| Compound | Symmetry | Method | Result |
|---|---|---|---|
| trigonal BC$_{3}$PSi$_{3}$ | P3m1 | r²SCAN | E$_{coh}$ per atom 6.07 eV/atom |
| orthorhombic Nb$_{3}$NiSi$_{3}$ | Immm | r²SCAN | E$_{coh}$ per atom 6.11 eV/atom; D(E$_{F}$) 0.229 per eV per atom |
| rhombohedral AgCsS$_{4}$Sc$_{2}$ | R3m | r²SCAN | E$_{coh}$ per atom 4.62 eV/atom |